We ran r2SCAN on trigonal BrIrTe (space group No. 164) and found that its formation energy is -0.3 eV per atom. We ran PBE on tetragonal S4SiTl4 (space group No. 114) and found that its total magnetic moment per atom is 0.0 Bohr magnetons per atom.